Computed values

At the r2SCAN level, Nb4Ge2C in Fd-3m shows a volume of 15.1 Å3/atom.

According to r2SCAN, the (116) surface of Li2BaTe2 in I4/mmm has a surface energy γ of 0.40 J m-2.

According to r2SCAN, Co8Ga in I4/mmm has a volume of 11.1 Å3/atom.

At the HSE06, as a correction to r2SCAN+rVV10 level, the (10-2) face of BiTa3O9 in P2_1/m (remark: about 0.7 eV more on a face of like energy) shows an ionization energy I from DFT-HSE06 of 7.93 eV and an EA (HSE06) of 3.65 eV.

At the r2SCAN+U level, MgFeCrO4 in Imma shows a volume of 10.6 Å3/atom.

At the r2SCAN level, YSeF in Cmcm shows a calculated density of 4.72 g/cc, an energy relative to the most stable decomposition products of 12 meV per atom and an atomization energy per atom of 5.71 eV/atom.

At the r2SCAN level, Hf2V3Co in R-3m shows a mean energy for a set of vacant lattice sites of 3.64 eV.

At the r2SCAN level, the (001) face of ZrTi2O6 in C2/m shows a surface energy γ of 1.06 J m-2.